First-principles data

Q: What does DFT (LDA) give for h-BN-like bulk AlN (layers kept flat) with 25 cat.% B overall and alternating B-containing and B-free basal planes (unstrained Al36B12N48 supercell) (remark: not checked against measurements)?
A: The a is 3.239 Å and the lattice parameter c is 3.991 Å.